TaNbCrRu (P4mm), (110) surface, 4.4 Å film / PBEsol+SOC / magnetic moment: 0.3 μB per atom